Crystal, Symmetry, System, Method, Remark, Result
B6C, #166, "Ga_C, x_Ga = 25%", r2SCAN+SOC, "doubtful: the average over energy may be far from the value at the Fermi level itself, and can even change the other way", density of states within about 0.4 eV of the Fermi level 0.131 states/eV per atom
Ba2RhPdGa, P4/nmm, "neutral Pd-on-Ga antisite, 30-atom cell", OFR2, -, density of states within about 0.4 eV of the Fermi level 0.506 states/eV per atom
Mo2S8TiW, #156, "W_Mo^× (site 2 of 2), 36-atom supercell", MGGAC, -, density of states within about 0.4 eV of the Fermi level 0.139 states/eV per atom
PdPt2Zn4, #139, -, OFR2, -, density of states within about 0.4 eV of the Fermi level 0.287 states/eV per atom
InPt9Sn2, #123, "V_Pt^× (site 3 of 4), 24-atom supercell", DFT (PBEsol), -, density of states within about 0.4 eV of the Fermi level 0.494 states/eV per atom
Au7Sb3, #12, "Bi_Sb (10-fold site), x_Bi = 8.33%", HSE06 hybrid DFT, -, density of states within about 0.4 eV of the Fermi level 0.303 states/eV per atom
La2Rh3Zn, #166, "H_i^×, 24-atom supercell", r2SCAN+rVV10+SOC, -, density of states within about 0.4 eV of the Fermi level 0.424 states/eV per atom
Ta2Nb3C2N3, P3m1, -, rev-vdW-DF2, -, density of states within about 0.4 eV of the Fermi level 0.449 states/eV per atom
MgSnZr2, #139, "Mg_Sn^×, 36-atom supercell", HSE06 hybrid DFT, -, density of states within about 0.4 eV of the Fermi level 0.578 states/eV per atom
BaIrPdO6, P312, "neutral H interstitial, 27-atom cell", DFT (PBEsol), "doubtful: the moment doesn't fit the electron count, so bands are partly filled on this k-mesh", density of states within about 0.4 eV of the Fermi level 0.455 states/eV per atom; spin polarisation near the Fermi level -8.06 %; net spin moment of the cell 6.735 μB; largest spin moment on one atom 0.990 μB
AlCa2Ga3Zn4, #115, -, HSEsol, -, density of states within about 0.4 eV of the Fermi level 0.281 states/eV per atom
Y8CP3Se3, R-3m, "Zr substituting for Y (6-fold site), 1 in 16", HSE06 hybrid DFT, -, density of states within about 0.4 eV of the Fermi level 0.387 states/eV per atom